RbLi2SbBr6 [R-3], Pb substituting for Sb, 1 in 4 by LDA (remark: doubtful) → total spin magnetic moment of the cell 0.496 μB, maximum spin magnetic moment on a single atom 0.079 μB
Cu3F4H2O2 [P21/c, #14], neutral copper vacancy defect (site 2 of 2), 44-atom host supercell by revM11 (remark: not the ground state) → total spin magnetic moment of the cell 11 μB, maximum spin magnetic moment on a single atom 1.117 μB
Cu2H2NaO10Se2 [C2/m, #12], neutral oxygen vacancy defect (site 1 of 4), 34-atom host supercell by PBEsol+SOC (remark: doubtful: the moment doesn't fit the electron count, so bands are partly filled on this k-mesh) → total spin magnetic moment of the cell 1.034 μB, maximum spin magnetic moment on a single atom 0.259 μB, maximum absolute site-resolved orbital moment m_orb 0.012 μB
SSe5Zn6 [R3, #146], gallium replacing zinc (site 4 of 4), 1 in every 24 substituted by r2SCAN+D4 (remark: doubtful: the moment doesn't fit the electron count, so bands are partly filled on this k-mesh) → total spin magnetic moment of the cell 0.750 μB, maximum spin magnetic moment on a single atom 0.201 μB
AlCr3Mn2S8 [R-3m, #166], neutral manganese vacancy defect, 28-atom host supercell by r2SCAN+rVV10 (remark: doubtful: the moment doesn't fit the electron count, so bands are partly filled on this k-mesh) → total spin magnetic moment of the cell 2.778 μB, maximum spin magnetic moment on a single atom 4.201 μB
alpha-V2O5 [Pmmn], Zn substituting for V, 1 in 8 by r2SCAN → total spin magnetic moment of the cell 3 μB, maximum spin magnetic moment on a single atom 1.680 μB
YLuTa2O8 [C2], F substituting for O (site 4 of 4), 12.5% F by PBEsol → total spin magnetic moment of the cell 1 μB, maximum spin magnetic moment on a single atom 0.403 μB
LiNbO2 [P63/mmc, #194], nickel replacing lithium, 1 in every 8 substituted by PBEsol+SOC → total spin magnetic moment of the cell 0.995 μB, maximum spin magnetic moment on a single atom 0.955 μB, maximum absolute site-resolved orbital moment m_orb 0.124 μB